First-principles data

According to r2SCAN ΔSCF on r2SCAN+rVV10 geometries, a surface Hf atom (bonded to 3 O and 3 F; 2.7 Å below the adsorbate-free surface's top heavy atom) beside intact adsorbed N2H4 on a-HfO2 (6.7 F/nm²) (0.84 nm⁻² coverage) (remark: its lab check passed, but had no case like this; one small patch, and a learned potential made the glass; the surface is metastable, as it has a lower form; a bond of the surface opens; less sure for a transition metal in a compound) has a ΔBE(Hf 4f7/2) vs. the substrate peak of 0.87 eV, a Hf 4f7/2 initial-state shift vs. the substrate line of 0.63 eV and a screening component of the substrate-referenced hafnium 4f7/2 binding-energy shift of 0.24 eV.